DFT results

compound & system & functional & remark & result \\
\hline
hydrogen interstitial in the subsurface region of Cu(100) & 1.7 H atoms/nm², lowest-energy site 2.15–4.3 Å below the surface & rev-vdW-DF2 & this method missed its lab check on pure metals & dissolution energy of hydrogen (reference: 0.5 H$_{2}$ gas, negative means exothermic) 0.44 eV; relative energy vs. surface H 0.54 eV \\
Si-terminated tetragonal MoSi$_{2}$(112) with subsurface interstitial B & B areal density 1.2 nm⁻², energetically preferred site in the top 2.15 Å of the solid & BEEF-vdW on rescaled rev-vdW-DF2 geometries & the same calculation in rev-vdW-DF2 missed its lab check on pure metals & formation energy of absorbed B from gas-phase BH$_{3}$ with 3/2 H$_{2}$(g) as by-product (negative means exothermic) -0.43 eV; relative energy vs. surface B -0.69 eV \\
subsurface N (interstitial) at stepped Mo(321) & 1.8 N atoms/nm², lowest-energy site 2.15–4.3 Å below the surface & BEEF-vdW on rescaled rev-vdW-DF2 geometries & the same calculation in rev-vdW-DF2 missed its lab check on pure metals & formation energy of absorbed N from gas-phase NH$_{3}$ with 3/2 H$_{2}$(g) as by-product (negative means exothermic) 1.40 eV; relative energy vs. surface N 1.98 eV \\
oxygen interstitial in the subsurface region of Ta(110) & 1.6 O atoms/nm², lowest-energy site 2.15–4.3 Å below the surface & r2SCAN+rVV10 on rescaled rev-vdW-DF2 geometries & the same calculation in rev-vdW-DF2 missed its lab check on pure metals & oxygen absorption energy from H$_{2}$O gas with release of H$_{2}$ gas (positive = endothermic) -1.78 eV; relative energy vs. surface O 1.20 eV \\
subsurface interstitial C under the Ir(111) surface & 1.7 C atoms/nm², most stable site up to 2.15 Å deep & BEEF-vdW on rescaled rev-vdW-DF2 geometries & the same calculation in rev-vdW-DF2 missed its lab check on pure metals & energy change on absorbing C from CH$_{4}$(g) and releasing 2 H$_{2}$(g) (negative if energetically favourable) 2.88 eV; relative energy vs. surface C 1.32 eV \\
subsurface interstitial H under the Ru/Si-terminated CsCl-type RuSi(110) surface & 1.4 H atoms/nm², most stable site up to 2.15 Å deep & RPBE on rescaled rev-vdW-DF2 geometries & the same calculation in rev-vdW-DF2 missed its lab check on pure metals & dissolution energy of hydrogen (reference: 0.5 H$_{2}$ gas, negative means exothermic) 1.01 eV; relative energy vs. surface H 1.11 eV \\
interstitial carbon just below the silicon-terminated (111) surface of C54-phase TiSi$_{2}$ & axes a < b < c, 1.5 C atoms/nm², most stable site 2.15 to 4.3 Å deep & rev-vdW-DF2 & this method missed its lab check on pure metals; the clean surface is partly reconstructed & energy change on absorbing C from CH$_{4}$(g) and releasing 2 H$_{2}$(g) (negative if energetically favourable) 2.91 eV \\
oxygen interstitial in the subsurface region of Rh(111) & O areal density 1.8 nm⁻², energetically preferred site in the top 2.15 Å of the solid & rev-vdW-DF2 & this method missed its lab check on pure metals & oxygen absorption energy from H$_{2}$O gas with release of H$_{2}$ gas (positive = endothermic) 3.05 eV; relative energy vs. surface O 2.91 eV \\